{"formula": "amorphous HfO2 with 6.7×10¹⁴ OH/cm²", "case": "inhibitor layer of bis(dimethylamino)dimethylsilane (bound by SiMe2(NMe2)2 + H* → SiC4H12N* + C2H7N), 1.19 nm² of surface per supercell", "xc": "ωB97M-V//r2SCAN+rVV10", "remark": "r2SCAN+rVV10 missed its lab check on layers' densities and losses; one patch of a glass that a learned potential made; sensitive to the site", "reaction energy per added molecule (from 0 to 0.8 per nm²) [eV]": -1.35}
{"formula": "WOF2(ads) → WOF(ads) + F(ads) on the W(110) surface", "xc": "RPBE//rev-vdW-DF2", "activation barrier from the adsorbed reactant [eV]": 0.10, "energy of the transition state relative to the gas-phase reactant [eV]": -3.51}
{"formula": "gas-phase reaction [In(OH)]2 → 2 In(OH)", "xc": "a collision-limit estimate on CCSD(T)//PBE0-D3(BJ)", "remark": "not checked against measurements", "log10 of an upper bound on the high-pressure rate constant in s⁻¹ (200 °C)": 1.2, "log10 of an upper bound on the high-pressure rate constant in s⁻¹ (300 °C)": 4.0, "log10 of an upper bound on the high-pressure rate constant in s⁻¹ (400 °C)": 6.0}
{"formula": "formation of Ti(N(CH3)2)2Cl* and AlClI3* from Ti(N(CH3)2)2Cl2* and AlI3* on the Al termination of γ-TiAl(110)", "xc": "harmonic transition-state theory on RPBE//rev-vdW-DF2", "remark": "a bond is so stretched that an adsorbate may be little more than its pieces; only an estimate, as no saddle converged; a reactant or product has no intact minimum", "log10 of the backward rate constant in s⁻¹ (300 °C, per site at unit coverages)": 5.9}
{"formula": "Ru(CO)(ads) → Ru(ads) + CO(ads) on Ru(10-15)", "xc": "harmonic transition-state theory on optB88-vdW//rev-vdW-DF2", "remark": "the same calculation in rev-vdW-DF2 missed its lab check on barriers; an earlier saddle may be higher", "log10 of the forward rate constant in s⁻¹ (200 °C)": 10.5, "log10 of the forward rate constant in s⁻¹ (300 °C)": 10.9, "log10 of the forward rate constant in s⁻¹ (400 °C)": 11.1, "log10 of the backward rate constant in s⁻¹ (300 °C, per site at unit coverages)": 11.3}
{"formula": "non-crystalline SiCN hydrogenated to 39 at.% H (cell formula Si36N22C28H54)", "case": "reaction Si-C + HCl → Si-Cl + H-C of one molecule with one Si-C bond, one bond selected for low E_TS, r = 1.92 Å, θ(Si–C–X) = 93°/102°/146°, nearest neighbors of attacked Si: 2 N and 2 C, of leaving C: 1 H and 3 Si", "xc": "rev-vdW-DF2 on r2SCAN+rVV10 geometries", "remark": "the same calculation in r2SCAN+rVV10 missed its lab check on reaction energies; the glass is a bond-switching model", "reaction energy (from the free gas and the empty glass, negative if favourable) [eV]": -0.88}
{"formula": "V_O defect in the interface region of a-SiO2 on a-InGaZnO4", "case": "6.3 Å into the amorphous InGaZnO4 from interface 2, total charge 0, reaction: the O vacancy + H2 → 2 H on its cations", "xc": "r2SCAN meta-GGA", "remark": "one path at one site in one model; not checked against measurements", "energy of the transition state relative to the neutral site alone and H2 in the gas [eV]": 1.24}
{"formula": "a-GaZnO (Ga:Zn = 1:2)", "case": "O atom (neighbours Zn at 1.95 Å (which has 4 O), Zn at 1.97 Å (5 O), Zn at 1.98 Å (4 O); H at 2.20 Å; 2.2 Å from the defect) with the most spin in its sphere at interstitial H (charge 0; as H on metal; nearest metals Zn at 1.6 Å, Zn at 1.7 Å, Ga at 2.6 Å, Zn at 2.7 Å and Zn at 2.9 Å)", "xc": "HSE06 on r2SCAN geometries", "remark": "a learned potential made the glass; the structure isn't a minimum in HSE06; this form is never the stable one in HSE06", "net s spin on the atom (in its PAW sphere) [electrons]": 0.009, "net p spin on the atom (in its PAW sphere) [electrons]": 0.272}
{"formula": "rutile TiO2", "case": "(110) film at +1% biaxial strain, space group Imma, the ideal rutile cell's axes a ≤ b, single domain at 0 K and fixed strain", "xc": "DFT-LDA", "remark": "the same calculation in r2SCAN+rVV10 missed its lab check; undoped rutile TiO2 comes out much too soft", "mean static permittivity": 347, "static permittivity normal to the film": 144, "static permittivity along a": 180, "static permittivity along b": 180, "static permittivity along c": 680}
{"formula": "CHC* ⟶ C2* + H* at the Si-terminated (011) facet of IrSi (lattice constants b < a < c)", "xc": "harmonic transition-state theory on rev-vdW-DF2", "remark": "this method missed its lab check on barriers", "log10 of the forward rate constant in s⁻¹ (200 °C)": -5.3, "log10 of the forward rate constant in s⁻¹ (300 °C)": -2.0, "log10 of the forward rate constant in s⁻¹ (400 °C)": 0.4, "log10 of the backward rate constant in s⁻¹ (300 °C, per site at unit coverages)": 3.5}
{"formula": "the gas-phase dissociative electron attachment e⁻ + WOCl4(PMe3) → WOCl3(PMe3)⁻ + Cl", "xc": "r2SCAN-D4//ωB97X-D3(BJ)", "remark": "not checked against measurements", "thermochemical threshold energy at 0 K [eV]": 0.85}
{"formula": "the gas-phase reaction Al(EtCp)I2 → Al(EtCp)I + I", "xc": "a collision-limit estimate on PBE0-D3(BJ) with Lindemann falloff", "remark": "not checked against measurements", "log10 of an upper bound on the rate constant in s⁻¹ (300 °C, in 100 Pa of N2)": -11.1}